SiO2 on Si(001) under 1.5% biaxial tension, Si atom (bonded to 3 O at 1.62 to 1.64 Å and 1 Si at 2.42 Å; 1.2 Å from the defect's centre; 3.2 Å into the amorphous SiO2 from the interface) at an O vacancy (charge 0; 2.6 Å into the amorphous SiO2 from the interface) in a stack by PBEsol ΔSCF on HSE06 geometries (remark: atoms' shifts narrowly missed their lab check; one small model of the interface; the frozen core made Si's shifts 12% too large in test molecules) → EB(Si 2p, with defect) − EB(Si 2p, same atom without defect) -0.71 eV, contribution of initial-state effects to the silicon 2p XPS shift compared with the same atom without the defect -0.14 eV, contribution of final-state screening to the silicon 2p XPS shift compared with the same atom without the defect -0.57 eV